Simulation summary

With TASK, we obtain for O interstitial near the interface of SiO2 and Si0.75Ge0.25(001) strained to Si (1.0 Å into the Si0.75Ge0.25 from interface 2, bonded to 2 Si at charge 0) (remark: one site in one model; shallow levels aren't counted) a stable charge from the valence band maximum to the conduction band minimum of Si0.75Ge0.25 of 0.00 e.
Calculations on the aqueous Si(OH)2F-OSiH3 + OH⁻ reaction (Si–O cleavage, SiO2 cluster model) (microsolvated by 6 extra waters, 1 mol/L etchant, associative route) with LC-ωPBE-D3(BJ)/SMD//B3LYP-D4 (remark: this method missed its lab check; in ωB97M-V/SMD it lies below a neighboring minimum, so is no barrier from that side) yield a ΔG‡(TS2, H transfer) measured from the separated reactants at 25 °C of 23.3 kJ/mol and a TS3 Gibbs energy vs. free reactants (2 H transfers, 25 °C) of 22.5 kJ/mol.